Simulation summary

| Compound | Space group | System | Method | Formation energy [eV per atom] | experiment |
|---|---|---|---|---|---|
| VReAs$_2$ | P2$_1$/m | - | r²SCAN | -0.3 | - |
| Sr2NiPoO6 | Fm-3m | - | HSE | -1.8 | - |
| CoNiAl2 | P4/mmm | no spin | r²SCAN | -0.6 | - |
| baddeleyite-type TiO2 | P21/c | - | r²SCAN | -3.3 | TiO2 (rutile, P42/mnm): formation enthalpy = -944 kJ/mol (298 K) |